tetragonal Ti3Co5Al2 (P4/mmm)
functional: WC
magnetization M: 0.21 Bohr magnetons per atom

tetragonal Fe3CoPd2Ni6 (P4mm), +1.5% (110) biaxial strain
functional: TM
magnetization M: 1.27 Bohr magnetons per atom

TaRuCoGa (F-43m), -1% biaxial strain in the (111) plane
functional: r2SCAN
magnetization M: 0.25 Bohr magnetons per atom

trigonal PbMnWO6 (P312), +−+− spin arrangement
functional: LDA+U
magnetization M: 0.00 Bohr magnetons per atom

orthorhombic W2VSnS8 (Imm2), -2.25% (010) biaxial strain
functional: BEEF-vdW
magnetization M: 0.11 Bohr magnetons per atom

orthorhombic LuVPO (Pmma), under biaxial strain of +2% in the (100) plane, other dimensions fixed
functional: HSE06
magnetization M: 0.00 Bohr magnetons per atom

B20 CrGe (P213), +1.5% uniaxial strain along [111], other dimensions held
functional: HSE06
magnetization M: 1.51 Bohr magnetons per atom

monoclinic Co2NiCu3Sn2 (Pm), ε_[001] = +1%, uniaxial
functional: r2SCAN
magnetization M: 0.36 Bohr magnetons per atom

trigonal RuCo2NiGe2 (P3m1), at the lattice parameters of RuCo2NiSi2
functional: HSE03
magnetization M: 0.62 Bohr magnetons per atom

rhombohedral Cr2TaNbC4 (R-3m), R-3m ordering, 40% unlike pairs
functional: r2SCAN
magnetization M: 0.57 Bohr magnetons per atom

PtCo3 (Pm-3m), -2.4% biaxial strain in the (110) plane, other dimensions held
functional: TM
magnetization M: 1.39 Bohr magnetons per atom

Fe2InGa3Se8 (C2), spins alternating (001) planes
functional: r2SCAN
magnetization M: 0.00 Bohr magnetons per atom

monoclinic V2Mo2O7 (C2/m)
functional: HSE06
magnetization M: 0.36 Bohr magnetons per atom

orthorhombic Mg3HfTi2Ag6 (Cmmm), at the lattice parameters of Mg3HfTi2Pd6
functional: HSE06
magnetization M: 0.25 Bohr magnetons per atom

orthorhombic CoRuAg14 (Cmmm)
functional: LDA
magnetization M: 0.09 Bohr magnetons per atom

γ′-TiCo3, +1.5% (110) biaxial strain
functional: r2SCAN
remark: doubtful
magnetization M: 0.70 Bohr magnetons per atom

tetragonal Rb2VCl2Br4 (I4/mmm), spiral magnetic structure, 120° turn angle
functional: LDA
magnetization M: 0.00 Bohr magnetons per atom

monoclinic MnZnCd2In3 (C2/m)
functional: r2SCAN
magnetization M: 0.54 Bohr magnetons per atom

orthorhombic CoNi4Ag3 (Cmmm)
functional: LDA
magnetization M: 0.45 Bohr magnetons per atom

tetragonal HoAs2O4I (P4/mmm)
functional: r2SCAN
magnetization M: 0.50 Bohr magnetons per atom

Rb2VF4 (I4/mmm), spins 120° spiral
functional: HSE06
magnetization M: 0.00 Bohr magnetons per atom

trigonal Co4CuIn3 (P3m1)
functional: PBEsol
magnetization M: 0.68 Bohr magnetons per atom

trigonal Pt2PdNi3 (P3m1)
functional: r2SCAN
magnetization M: 0.59 Bohr magnetons per atom

Al3Co4Ag (P3m1)
functional: r2SCAN
magnetization M: 0.79 Bohr magnetons per atom